Calculations on MnGaSbS [R3m, no. 160] with PET-OMat-S (machine-learned potential) (remark: not the ground state; without LO-TO splitting) yield a top optical phonon of 262 cm-1. With HSE06, we obtain for Pb3SnS2Se2 [Pmm2, no. 25] (+1.5% uniaxial strain along [100]) a lattice constant a of 4.316 Å, a lattice constant b of 6.043 Å, a lattice constant c of 8.516 Å, a density of 7.194 g/cm³, a mean distance to the nearest neighbour of 2.942 Å and a shortest distance from Pb to its first shell of neighbours of 2.962 Å. With PBEsol, we obtain for SrMn2F6 [P-31m] a shear modulus (Hill average) of 21.79 GPa, a Young's modulus (Hill average) of 58.92 GPa, an elastic constant C11 of 101.2 GPa, an elastic constant C12 of 61.16 GPa, an elastic constant C13 of 55.58 GPa and an elastic constant C33 of 69.44 GPa. Calculations on Co2Ga2Ge [P-3m1, no. 164] (-2% biaxial strain in the (0001) plane) with PBEsol+DMFT yield a largest lasting moment of a d shell in the paramagnet of 0.127 μB, a largest instantaneous moment of a d shell of 1.349 μB and a mass enhancement of the quasiparticles of 1.315. With MACE-MPA-0 (machine-learned potential), we obtain for InPbSb [P6_3mc, no. 186] a shear modulus (Hill average) of 11.05 GPa, a Young's modulus (Hill average) of 28.65 GPa, an elastic constant C11 of 37.79 GPa, an elastic constant C12 of 20.11 GPa, an elastic constant C13 of 17.76 GPa and an elastic constant C33 of 27.75 GPa. Calculations on cubic perovskite SrNiO3 with PBEsol+DMFT yield a largest lasting moment of a d shell in the paramagnet of 0.081 μB, a largest instantaneous moment of a d shell of 1.208 μB and a mass enhancement of the quasiparticles of 1.081. Calculations on MgTi2B6 [P6/mmm, no. 191] with HLE17 yield a density of states within about 0.2 eV of the Fermi level of 0.221 states/eV per atom. Calculations on NbMnCoPt [Pmmm, no. 47] with r²SCAN (remark: doubtful) yield a volume of 14 Å³/atom.